* Co3Pt5 (space group P4/mmm): EAM (force field) B0 252 GPa
* TaPdCuIn (space group F-43m): PET-OMat-S (machine-learned potential) (remark: without LO-TO splitting) highest phonon wavenumber at q = 0 (without LO–TO splitting) 163 1/cm